Crystal  System  Theory  Remark  Result
HfO$_{2}$/SiO$_{2}$ on a Si(110) substrate  Si dangling bond (backed by three Si, a centre of the Pb family) near the interface, 0.9 Å into the Si from interface 1, the upper (110) face of Si against SiO2, Fermi level at the VBM of Si, against H2 molecules  DFT (r2SCAN)  one site in one model; not checked against measurements  formation energy of the charge state +1 defect from the hydrogen-passivated site 0.59 eV; formation energy of the charge state 0 defect from the hydrogen-passivated site 0.68 eV; formation energy of the charge state -1 defect from the hydrogen-passivated site 1.68 eV
near-interface C dangling bond backed by three Si, SiO$_{2}$ on 4H-SiC(11$\bar{2}$0)  0.9 Å into the 4H-SiC from interface 2, Fermi level at the VBM of 4H-SiC, against H2 molecules  DFT (r2SCAN)  one site in one model; not checked against measurements  formation energy of the charge state 0 defect from the hydrogen-passivated site 1.92 eV; formation energy of the charge state -1 defect from the hydrogen-passivated site 3.49 eV